First-principles data

triclinic Fe13Sn2 (1-21) in P-1 by DFT (r2SCAN) => work function 4.58 eV
Ta3Sb in Pm-3n, (110) surface by DFT (r2SCAN) => work function 4.26 eV
monoclinic Pr2Dy3Si4 (100) in P21/c by DFT (r2SCAN) => work function 4.29 eV
hexagonal ScHf3Zr2 (30-31) in P-62m by DFT (r2SCAN) => work function 3.32 eV
EuGe2-type CaSi2 in P-3m1, (10-11) surface by DFT (r2SCAN) => work function 3.58 eV
rhombohedral Sc2Ni4Ga3 (0001) in R-3m by DFT (r2SCAN) => work function 4.70 eV
tetragonal Sr4Cd3Tl (114) in I4/mmm by DFT (r2SCAN) => work function 2.94 eV
trigonal Na7Cd2 (12-33) in P-3m1 by r2SCAN+rVV10 => work function 2.78 eV
Mn4FeGa5 in P4/mmm, (101) surface by DFT (r2SCAN) => work function 4.12 eV
Zr2Si in I4/mcm, (101) surface by r2SCAN+rVV10 => work function 3.34 eV
tetragonal TlCu2Te2 (105) in I4/mmm by r2SCAN+rVV10 => work function 4.51 eV
MgNiTe2 in P-3m1, (10-11) surface by DFT (r2SCAN) => work function 5.11 eV